DFT results

Calculations on wurtzite-structure AlN containing 33.3 at.% zinc and 16.7 at.% tantalum relative to total cations (zero pressure, one Al24Zn16Ta8N48 SQS) with LDA (remark: not checked against measurements) yield a unit-cell dimension a of 3.202 Å and a cell parameter c of 5.003 Å. Calculations on the gas-phase reaction Sc(MeCp)3 → Sc(cyclo[C(CH2)CHCHCHCH])(MeCp) + MeCpH (MeCpH: 1-methylcyclopentadiene) with transition-state theory on r2SCAN-D4//PBE0-D3(BJ) with Lindemann falloff (remark: the same calculation in ωB97M-V missed its lab check on main-group rates; the saddle lies below the separated products; a bond opens before this saddle, over an unknown barrier) yield a log₁₀ kub (s⁻¹), upper bound at T = 300 °C and p(N2) = 100 Pa of -1.6. With HSE06 on r2SCAN geometries, we obtain for an O atom (bonded to 1 In and 2 Zn; 1.62 Å from the defect) at an O vacancy holding two H (charge +2; as one H on metal and a hydroxyl; the missing O was bonded to 1 In, 1 Ga and 1 Zn; nearest metals Ga at 1.8 Å, In at 2.4 Å, Zn at 2.5 Å, Zn at 3.0 Å and Ga at 3.6 Å) in amorphous InGaZnO4 (remark: such values missed their lab check; a learned potential made the glass; the sign means little, as η is near 1) an electric quadrupole coupling constant C_Q of the O-17 nucleus of 4.42 MHz. Calculations on the gas-phase dissociative ionization e⁻ + PtHMe3 → PtHMe2 + CH3⁺ + 2 e⁻ with PBE0-D3(BJ)//ωB97X-D3(BJ) (remark: not checked against measurements) yield a thermochemical onset at 0 K of 11.76 eV. With r2SCAN on r2SCAN+rVV10 geometries, we obtain for a surface Hf atom (bonded to 6 O, and to O of the adsorbate; 1.6 Å below the adsorbate-free surface's top heavy atom) beside the adsorbed product of the step (O)2HfCl2* + H2O → (O)2HfCl(OH)* + HCl (earlier: HfCl4 binds at O-H and loses Cl as HCl, then the grafted group loses Cl as HCl to another O-H) on monoclinic HfO2(-111) hydroxylated to 2.3 bridged and 2.3 terminal OH groups/nm² (at a coverage of 0.76/nm²) (remark: the product may have lower forms) a Bader charge on Hf in the ground state of 2.65 e and a Bader charge of Hf with the core hole (hole charge included) of 2.79 e. Calculations on a freestanding nanowire (growth direction [100], diameter 0.43 nm) of Ru2 Si1 (Pnma) (6 atoms/cell, cell formula Ru4Si2) with RPBE on rescaled r2SCAN geometries (remark: this method missed its lab check on elements' work functions) yield an electron work function of 4.32 eV. Calculations on the point defect Au_Ge in germanium (spin-polarized, total moment 0 μB at charge state +1 and 1 μB at charge state 0) with DD-r2SCAN (remark: the spin is unsure; depends on the cell's size) yield a trap level Et − Ev (+/0) of 0.09 eV and a trap depth Ec − Et (+/0) of 0.61 eV. Measurements on Ge (Fd-3m) find a defect level above the valence band of 0.04 eV (for Au, donor, substitutional) and a defect level below the conduction band of 0.62 eV (for Au, 300 K, donor). With scalar-relativistic r2SCAN, we obtain for the isolated neutral Fe–Br diatomic system (lowest electronic state identified) an energy difference ΔE between the second-lowest and lowest electronic configurations found at a separation of 0.3 Å of 0.44 eV, an energy difference ΔE between the second-lowest and lowest electronic configurations found at a separation of 0.35 Å of 0.49 eV, an energy difference ΔE between the second-lowest and lowest electronic configurations found at a separation of 0.4 Å of 0.05 eV, an energy difference ΔE between the second-lowest and lowest electronic configurations found at a separation of 0.45 Å of 0.06 eV, an energy difference ΔE between the second-lowest and lowest electronic configurations found at a separation of 0.5 Å of 0.89 eV and an energy difference ΔE between the second-lowest and lowest electronic configurations found at a separation of 0.9 Å of 0.35 eV. Calculations on randomly located gold vacancy defects (V_Au) in gold dialuminide (Fm-3m) (5.8 defects per 100 lattice sites, i.e. 17% of the Au sublattice) with GGA-PBEsol (remark: many defects may have changed form on relaxing) yield a density of 6.94 g/cc and a volume change relative to the perfect crystal with the same number of lattice sites (uncertainty at least 0.5 percentage points) of -4.0 %. Calculations on CH3CHC adsorbed on Ru(10-15) with rev-vdW-DF2 yield a net Bader charge of the adsorbate of -0.63 e, a work function change upon adsorption at one adsorbate per 1.35 nm² of -0.36 eV and a highest harmonic wavenumber of the adsorbate of 3039 cm⁻¹. With CCSD(T)//ωB97X-D3(BJ), we obtain for the gas-phase electron-impact dissociative ionization SnH(NH2) + e⁻ → NH2⁺ + SnH + 2e⁻ (remark: not checked against measurements) a thermochemical onset at 0 K of 14.32 eV. Calculations on an O atom (bonded to 1 In and 3 Zn at 2.00 to 2.18 Å) in amorphous In-Zn-O with In:Zn = 1:5 (quenched, defect-free, sample ID 1) with r2SCAN with semicore states (remark: such values missed their lab check; a learned potential made the glass) yield an electric quadrupole coupling constant C_Q of the O-17 nucleus of 5.82 MHz. Calculations on the reaction OH* + AcOH → OAc* + H2O (AcOH = acetic acid) on OH-terminated amorphous Ta2O5 (4.7 OH nm⁻²) (A = 1.27 nm², P = 10 Pa) with transition-state theory on r2SCAN+rVV10 (remark: this method missed its lab check on sticking probabilities; an approximate top, which may be no true saddle; an upper limit; one patch of a glass that a learned potential made; the slab has a lower form; with estimated vibrations) yield a log₁₀ of the net reaction rate per surface site (s⁻¹) at 150 °C, side reactions ignored of 2.8, a log₁₀ of the net reaction rate per surface site (s⁻¹) at 250 °C, side reactions ignored of 4.4, a log₁₀ of the net reaction rate per surface site (s⁻¹) at 350 °C, side reactions ignored of 4.4 and a log₁₀ of the net reaction rate per surface site (s⁻¹) at 450 °C, side reactions ignored of 4.4. Calculations on the band of the umbrella of CH3 bonded to Si (3 modes per cell) at the reacting site after the step N-H* + SiMe3(NMe2) → N-SiMe3* + HNMe2 on AlN(10-10), with one NH2 on each top Al and one H on each top N (0.9 nm² cell) with GGA-PBEsol (remark: not checked against measurements; the product may have lower forms; rough, from few k-points) yield an IIR per cell (in-plane, x + y) of 100 km/mol. With PBEsol on r2SCAN geometries, we obtain for the point defect v_N⁰ in hafnium(III) nitride (Fm-3m) (chemical potentials bounded by the elemental phases or spontaneous vacancy formation, competing compounds not considered) (remark: not checked against measurements) a defect formation energy (Hf-rich) of 0.00 eV and a defect formation energy (N-rich) of 1.90 eV. With r²SCAN, we obtain for interstitial H in a stack of monoclinic HfO2(001) between TaC(001) electrodes (3.8 Å inside the electrode from interface 2, 7.5×10¹³ per cm²) (remark: one site in one model; not checked against measurements) a formation energy with the electron reservoir at the electrode Fermi level and H2 molecules as the atomic reservoir of 1.77 eV. With GGA-PBEsol, we obtain for the point defect Ce_Al in α-aluminium oxide (R-3c) (q = +1) a smallest eigenvalue of the on-site force-constant matrix of Ce of 16.0 eV/Å², an intermediate principal value of the onsite force-constant tensor Φii of the cerium atom of 34.1 eV/Å² and a largest eigenvalue of the on-site force-constant matrix of Ce of 34.1 eV/Å². With GGA-PBEsol, we obtain for the Σ21 (111) twist grain boundary in fcc Ir (remark: the same calculation in r2SCAN missed its lab check) an interfacial energy of the grain boundary of 0.950 J m-2. Calculations on 2,2,6,6-tetramethyl-3,5-heptanedione (enol) adsorbed on methylated amorphous SiO2 (a model of SiOCH), with 2.8 Si-CH3 and 1.4 OH per nm² (1.45 nm² cell) with ωB97M-V//r2SCAN+rVV10 (remark: not checked against measurements; one patch of a glass that a learned potential made; the slab may have a lower form) yield an energy change on adsorption of the intact molecule (negative if bound) of -1.15 eV. Calculations on the point defect Fe_i in 4H-carborundum (4H polytype, charge 0, spin 1, about C3v symmetry, nucleus: C with 1 Fe at 1.83 Å and 4 Si at 1.84 to 2.05 Å, 1.83 Å from the atom with the most spin) with r2SCAN on HSE06 geometries (remark: in a test radical the isotropic part was over 25% off the all-electron value) yield a ¹³C isotropic hyperfine parameter a_iso of 8.67 MHz and a ¹³C anisotropic hyperfine parameter b (A∥ = a + 2b) of -4.86 MHz. With r2SCAN-D4//ωB97X-D3(BJ), we obtain for the gas-phase electron-impact dissociative ionization ScCl3(C2H4) + e⁻ → Cl⁺ + ScCl2(C2H4) + 2e⁻ (remark: not checked against measurements) a thermochemical onset at 0 K of 17.44 eV. With GGA-PBEsol, we obtain for polar o-HfO2 with 18.8% of the cations replaced by Nd and 4.69% of the O sites left vacant as compensation (zero stress, single Hf26Nd6O61 SQS, single domain, axis 1 ∥ long axis, axis 3 ∥ P (fluorite reference)) (remark: not checked against measurements; the polar phase is strongly distorted) a stiffness coefficient C44 of 73 GPa, a stiffness coefficient C55 of 66 GPa and a stiffness coefficient C66 of 86 GPa. Calculations on a H_i-H_i pair in monoclinic zirconium oxide (P2_1/c) (q = 0) with r²SCAN (remark: such values missed their lab check) yield an O 1s XPS binding energy shift from the pristine host (initial-state approximation, one atom 2.1 Å away from the defect center) of 0.03 eV, a ΔEB(O 1s) relative to the perfect crystal (initial state, mean of 3 atoms 2.2 Å from the defect centre) of -0.06 eV, an O 1s XPS binding energy shift from the pristine host (initial-state approximation, one atom 2.3 Å away from the defect center) of 0.04 eV, an O 1s XPS binding energy shift from the pristine host (initial-state approximation, one atom 2.6 Å away from the defect center) of -0.01 eV, an O 1s XPS binding energy shift from the pristine host (initial-state approximation, one atom 2.9 Å away from the defect center) of 0.02 eV and an O 1s XPS binding energy shift from the pristine host (initial-state approximation, one atom 3.2 Å away from the defect center) of 0.02 eV. Calculations on the decomposition of adsorbed RhCl(CO) to adsorbed RhCl and CO over the rhodium (111) surface with 6.0 preadsorbed CO per square nanometer (periodic surface cell of 1.01 square nanometres) with harmonic transition-state theory on rev-vdW-DF2 (remark: this method missed its lab check on clean surfaces' barriers; only an estimate, as no saddle converged; may be too fast, as any rise to the separated fragments isn't counted) yield a base-10 logarithm of the forward reaction rate constant in s⁻¹ at 200 °C of 4.5, a base-10 logarithm of the forward reaction rate constant in s⁻¹ at 300 °C of 6.0 and a base-10 logarithm of the forward reaction rate constant in s⁻¹ at 400 °C of 7.0.